We ran PBEsol on off-center Cl on Al's site in CuAl [C2/m] (the 4i Al site whose nearest neighbor is Cu at 2.50 Å, cell with β = 125°) (remark: not checked against measurements) and found that its formation energy relative to the most stable Cl site in the extreme Cu-rich limit, where a native defect has zero formation energy is 0.11 eV, its formation energy relative to the most stable Cl site in the extreme Al-rich limit, where a native defect has zero formation energy is 0.87 eV and its defect formation energy relative to the lowest-energy Cl site, with chemical potentials halfway between their extremes is 0.40 eV. We ran RPBE on substitutional Cl (Cl_Mo) in the off-centre configuration in Al₈Mo₃ [C2/m, monoclinic] (the 4i Mo site, cell with β = 101°) (remark: not checked against measurements; may not be converged with the cell's size) and found that its formation energy relative to the most stable Cl site in the extreme Al-rich limit, where a native defect has zero formation energy is 0.00 eV, its formation energy relative to the most stable Cl site in the extreme Mo-rich limit, where a native defect has zero formation energy is 0.90 eV and its defect formation energy relative to the lowest-energy Cl site, with chemical potentials halfway between their extremes is 0.00 eV. When Cl at an interstitial site (Clᵢ) in ruthenium monosilicide [Pm3̄m, cubic] is calculated with RPBE (remark: not checked against measurements; may not be converged with the cell's size), the formation energy relative to the most stable Cl site in the extreme Ru-rich limit, where a native defect has zero formation energy is 4.61 eV, the formation energy relative to the most stable Cl site in the extreme Si-rich limit, where a native defect has zero formation energy is 4.34 eV and the defect formation energy relative to the lowest-energy Cl site, with chemical potentials halfway between their extremes is 3.99 eV. We ran PBEsol on a Cl-for-Al substitution in Al3Y [P63/mmc, no. 194] (remark: not checked against measurements) and found that its formation energy relative to the most stable Cl site in the extreme Al-rich limit, where a native defect has zero formation energy is 0.13 eV, its formation energy relative to the most stable Cl site in the extreme Y-rich limit, where a native defect has zero formation energy is 0.00 eV and its defect formation energy relative to the lowest-energy Cl site, with chemical potentials halfway between their extremes is 0.00 eV. When off-center Cl on La's site in LaSi2 [I41/amd] is calculated with RPBE (remark: not checked against measurements), the formation energy relative to the most stable Cl site in the extreme La-rich limit, where a native defect has zero formation energy is 2.27 eV, the formation energy relative to the most stable Cl site in the extreme Si-rich limit, where a native defect has zero formation energy is 0.00 eV and the defect formation energy relative to the lowest-energy Cl site, with chemical potentials halfway between their extremes is 0.59 eV. When off-center substitutional Cl at the Al site in Al₃Cu₂ [P-3m1] (the 2d Al site) is calculated with RPBE (remark: not checked against measurements), the formation energy relative to the most stable Cl site in the extreme Cu-rich limit, where a native defect has zero formation energy is 0.01 eV, the formation energy relative to the most stable Cl site in the extreme Al-rich limit, where a native defect has zero formation energy is 0.54 eV and the defect formation energy relative to the lowest-energy Cl site, with chemical potentials halfway between their extremes is 0.27 eV. When Cl on Al's site in PtAl2 [Fm-3m] is calculated with RPBE (remark: not checked against measurements), the formation energy relative to the most stable Cl site in the extreme Pt-rich limit, where a native defect has zero formation energy is 0.52 eV, the formation energy relative to the most stable Cl site in the extreme Al-rich limit, where a native defect has zero formation energy is 2.62 eV and the defect formation energy relative to the lowest-energy Cl site, with chemical potentials halfway between their extremes is 1.57 eV. We ran RPBE on Cl at an interstitial site (Clᵢ) in calcium disilicide [R3̄m, rhombohedral] (remark: not checked against measurements; a host atom left its site as it relaxed) and found that its formation energy relative to the most stable Cl site in the extreme Ca-rich limit, where a native defect has zero formation energy is 0.88 eV, its formation energy relative to the most stable Cl site in the extreme Si-rich limit, where a native defect has zero formation energy is 0.91 eV and its defect formation energy relative to the lowest-energy Cl site, with chemical potentials halfway between their extremes is 0.32 eV.